DFT results

gas-phase insertion WH2Cp2 + GeH2 → WH(GeH3)Cp2; ωB97X-D3(BJ); activation entropy ΔS‡ at 298 K and 1 bar for the singlet pathway from isolated reactants -164.4 J/(mol K); zero-point vibrational energy contribution to the enthalpy of activation from separated reactants along the singlet path 9.0 kJ/mol
gas-phase reaction Hf(CH3O)3Cp + SiH(OSiH3)3 → Hf(Si(OSiH3)3)(CH3O)3 + CpH, second reactant: a molecular model of a hydride; surface modeled: silica; ωB97X-D3(BJ) (remark: another of the model's groups binds in the highest saddle, which may lie too low); activation entropy ΔS‡ at 298 K and 1 bar for the singlet pathway from isolated reactants -221.5 J/(mol K); zero-point vibrational energy contribution to the enthalpy of activation from separated reactants along the singlet path 7.0 kJ/mol
the gas-phase protolysis SiCl4 + CH3C(O)OH → SiCl3OC(CH3)(O) + HCl; ωB97X-D3(BJ); activation entropy ΔS‡ at 298 K and 1 bar for the singlet pathway from isolated reactants -170.1 J/(mol K); zero-point vibrational energy contribution to the enthalpy of activation from separated reactants along the singlet path -5.7 kJ/mol
ligand-exchange pathway from SiHBr3 + SiH4 to SiH2Br2 + SiH3Br in the gas phase; ωB97X-D3(BJ); activation entropy ΔS‡ at 298 K and 1 bar for the singlet pathway from isolated reactants -130.4 J/(mol K); zero-point vibrational energy contribution to the enthalpy of activation from separated reactants along the singlet path 5.2 kJ/mol
the gas-phase abstraction Pt(MeCp)(CH3)3 + O → Pt(MeCp)(CH2)(CH3)2 + OH; ωB97X-D3(BJ); activation entropy ΔS‡ at 298 K and 1 bar (triplet pathway, relative to isolated reactants) -127.3 J/(mol K); ZPE correction to ΔH‡ (triplet surface, relative to separated reactants) -12.0 kJ/mol
the gas-phase protolysis Ru(C2H5)Cp(CO)2 + CH3CH2OH → Ru(CH3CH2O)(C2H5)(CO)2 + CpH; ωB97X-D3(BJ); activation entropy ΔS‡ at 298 K and 1 bar for the singlet pathway from isolated reactants -176.5 J/(mol K); zero-point vibrational energy contribution to the enthalpy of activation from separated reactants along the singlet path -9.4 kJ/mol
Al(CH3)2I + HI → Al(CH3)I2 + CH4 (gas-phase protonolysis); ωB97X-D3(BJ); activation entropy ΔS‡ at 298 K and 1 bar for the singlet pathway from isolated reactants -147.7 J/(mol K); zero-point vibrational energy contribution to the enthalpy of activation from separated reactants along the singlet path 2.2 kJ/mol
IrCl(CO)2 + N2O → IrOCl(CO)2 + N2 (O transfer, gas phase); ωB97X-D3(BJ); activation entropy ΔS‡ at 298 K and 1 bar for the singlet pathway from isolated reactants -136.6 J/(mol K); zero-point vibrational energy contribution to the enthalpy of activation from separated reactants along the singlet path -6.1 kJ/mol
gas-phase oxidative addition Ir(acac)(cod) + CH4 → IrH(acac)(CH3)(cod), acac: acetylacetonate, cod: 1,5-cyclooctadiene; ωB97X-D3(BJ); activation entropy ΔS‡ at 298 K and 1 bar for the singlet pathway from isolated reactants -136.3 J/(mol K); zero-point vibrational energy contribution to the enthalpy of activation from separated reactants along the singlet path -1.0 kJ/mol
the gas-phase protolysis RhCl3 + (CH3)3CNH2 → Rh((CH3)3CNH)Cl2 + HCl; ωB97X-D3(BJ) (remark: a ground state's spin is unsure); activation entropy ΔS‡ at 298 K and 1 bar (triplet pathway, relative to isolated reactants) -158.7 J/(mol K); ZPE correction to ΔH‡ (triplet surface, relative to separated reactants) -9.6 kJ/mol
Nb(NH2)2Cl3 + NH3 → Nb(NH2)3Cl2 + HCl (gas-phase protonolysis); ωB97X-D3(BJ); activation entropy ΔS‡ at 298 K and 1 bar for the singlet pathway from isolated reactants -155.2 J/(mol K); zero-point vibrational energy contribution to the enthalpy of activation from separated reactants along the singlet path -6.6 kJ/mol
the gas-phase protolysis Sn(CH3)2(OH)2 + H2O → Sn(CH3)(OH)3 + CH4; ωB97X-D3(BJ); activation entropy ΔS‡ at 298 K and 1 bar for the singlet pathway from isolated reactants -163.5 J/(mol K); zero-point vibrational energy contribution to the enthalpy of activation from separated reactants along the singlet path -1.0 kJ/mol